Zr2N2Te (P63/mmc)
functional: HSE06 hybrid DFT
ΔEf: -1.58 eV atom⁻¹

lead magnesium oxide Pb4MgO5 (I-4, no. 82)
functional: r2SCAN+rVV10
ΔEf: -1.37 eV atom⁻¹

radium zinc selenide RaZn3Se4 (P3121, no. 152)
functional: r2SCAN+rVV10
ΔEf: -1.15 eV atom⁻¹

MgIn2SiAs4 (I-42m, no. 121)
functional: r2SCAN meta-GGA
ΔEf: -0.40 eV atom⁻¹

MoSn15Ge8Si8 (C2)
functional: r2SCAN meta-GGA
ΔEf: 0.16 eV atom⁻¹

BaNb2O6 (P-3c1)
functional: HSE06 hybrid DFT
ΔEf: -2.97 eV atom⁻¹

calcium nickel silicide Ca2NiSi3 (C2221, no. 20)
functional: r2SCAN meta-GGA
ΔEf: -0.55 eV atom⁻¹

AgCuZnSiS4 (Pna21, no. 33)
functional: HSE06 hybrid DFT
ΔEf: -0.67 eV atom⁻¹

MnGa2S4 (I-4)
functional: r2SCAN meta-GGA
ΔEf: -0.92 eV atom⁻¹

silver bismuth oxide Ag3Bi4O12 (R-3, no. 148)
functional: r2SCAN meta-GGA
ΔEf: -0.64 eV atom⁻¹

lutetium titanium nitride LuTiN2 (R-3m, no. 166)
functional: r2SCAN meta-GGA
ΔEf: -1.91 eV atom⁻¹

PrC12Br2 (Immm)
functional: r2SCAN+rVV10
ΔEf: -0.34 eV atom⁻¹